[PBE] BaSrGe2O6 (P4/mmm, #123): E_form = -2.1 eV/atom
[r²SCAN] delafossite-type copper tantalum nitride: E_form = -0.7 eV/atom